- KNaRu2O6 (C2/c): HISS (remark: not the ground state; doubtful) mh* (harmonic average over directions) 3.987 m₀
- SnHgSe2 (R3m): LDA mh* (harmonic average over directions) 0.789 m₀, GH 13.60 GPa, Hill Young's modulus EH 33.57 GPa, elastic stiffness constant C11 39.99 GPa, elastic stiffness constant C12 12.39 GPa
- Mg2Cd3SeTe4 (R3m): PBEsol mh* (harmonic average over directions) 0.244 m₀, GH 13.25 GPa, Hill Young's modulus EH 35.89 GPa, elastic stiffness constant C11 62.46 GPa, elastic stiffness constant C12 31.94 GPa
- Mo4S2Te3Se3 (Pm): rev-vdW-DF2 mh* (harmonic average over directions) 1.236 m₀
- HgN2 (C2/m): PBEsol mh* (harmonic average over directions) 0.498 m₀
- Be2AlGaSi2N6 (P1): PBEsol mh* (harmonic average over directions) 0.820 m₀, GH 145.4 GPa, Hill Young's modulus EH 355.8 GPa, highest zone-center phonon frequency of the computed cell 860.3 cm⁻¹, enthalpy of mixing ΔH_mix from the Cc end members BeAlSiN3 and BeGaSiN3 1.019 meV atom⁻¹, Poisson's ratio (Hill) 0.224
- Re2SSeTe2 (P-1), sheet, layer count 2: r2SCAN+D3(BJ) mh* (harmonic average over directions) 1.974 m₀
- Bi2SeSCl2 (Pmc2_1): r2SCAN+D3(BJ) mh* (harmonic average over directions) 2.042 m₀
- Ni2PtF8 (C2/m): r2SCAN+rVV10 (remark: not the ground state; doubtful) mh* (harmonic average over directions) 7.026 m₀
- KRb3Al4As4O2 (P1): r2SCAN (remark: doubtful) mh* (harmonic average over directions) 0.485 m₀
- Rb2InBiBr4Cl2 (P1): r2SCAN mh* (harmonic average over directions) 0.247 m₀, enthalpy of mixing ΔH_mix from the R3 end members Rb2InBiCl6 and Rb2InBiBr6 0.497 meV atom⁻¹
- Ga2Al2PSb3 (Cm): r2SCAN mh* (harmonic average over directions) 0.166 m₀
- Y4SeS7 (P1): PBEsol mh* (harmonic average over directions) 0.778 m₀, GH 28.52 GPa, Hill Young's modulus EH 75.96 GPa, highest zone-center phonon frequency of the computed cell 492.1 cm⁻¹, enthalpy of mixing ΔH_mix from the C2/m end members YS2 and YSe2 11.61 meV atom⁻¹, Poisson's ratio (Hill) 0.332
- NaAgGa2Se4 (I-4): SOGGA mh* (harmonic average over directions) 0.315 m₀, GH 10.54 GPa, Hill Young's modulus EH 29.38 GPa, highest zone-center phonon frequency of the computed cell 251.2 cm⁻¹, Poisson's ratio (Hill) 0.394, longitudinal wave velocity of the polycrystalline aggregate 3.520 km s⁻¹
- BaSrGe2N4 (I-4): LMBJ mh* (harmonic average over directions) 1.177 m₀
- Zn2ZrTi2SnO10 (Cm): r2SCAN (remark: doubtful) mh* (harmonic average over directions) 3.565 m₀
- BiInSb2Se6 (Cm), sheet, 1L: LDA mh* (harmonic average over directions) 0.759 m₀
- Sr7PbO8 (Fm-3m): rev-vdW-DF2 mh* (harmonic average over directions) 0.869 m₀
- BiSb3Se4Te2 (Cm): r2SCAN+rVV10 mh* (harmonic average over directions) 0.398 m₀
- ordered InTe0.5S0.5 (R3m): LDA mh* (harmonic average over directions) 0.306 m₀
- Be2CuGaS4 (I-42m): HSE06 mh* (harmonic average over directions) 0.550 m₀
- Rb3NbS2Te2 (Fmm2): r2SCAN (remark: doubtful) mh* (harmonic average over directions) 1.056 m₀
- Sn2NiF6 (P-3): HISS (remark: doubtful) mh* (harmonic average over directions) 4.102 m₀
- Cu4Al4S4TeSe3 (Pm): r2SCAN mh* (harmonic average over directions) 0.420 m₀, enthalpy of mixing ΔH_mix from the Ama2 end members CuAlSTe and CuAlSSe 12.48 meV atom⁻¹
- Cu2SiSe3 (Cmc2_1): r2SCAN mh* (harmonic average over directions) 0.665 m₀
- Ag3Hg2In3Te4Se4 (P2): HISS mh* (harmonic average over directions) 0.213 m₀, enthalpy of mixing ΔH_mix from the P-4 end members Ag3Hg2In3Te8 and Ag3Hg2In3Se8 13.17 meV atom⁻¹
- ordered Mg0.5Zn0.5Se (Cmmm): WC mh* (harmonic average over directions) 0.583 m₀
- SnSe5 (C2/m): LDA (remark: doubtful: the gap is so narrow that the bands may be inverted) mh* (harmonic average over directions) 0.479 m₀
- Ba2Hf3O8 (C2/m): TM (remark: doubtful) mh* (harmonic average over directions) 2.881 m₀
- SrBi2O4 (R-3m), sheet, layer count 2: rev-vdW-DF2 mh* (harmonic average over directions) 0.736 m₀
- Ga2AlPAs2 (Imm2): WC+SOC mh* (harmonic average over directions) 0.167 m₀
- Mg2Zn8Se2Te5S3 (Pm): LDA mh* (harmonic average over directions) 0.266 m₀